Simulation summary

Calculations on the complex formed by H in an interstitial position and a Sc-on-Hf substitution in o-hafnium dioxide (Pca2_1) (q = -2, point group C1) with PBEsol at r²SCAN's lattice yield an average H–Hf bond length over 2 bonds to the defect H of 1.979 Å.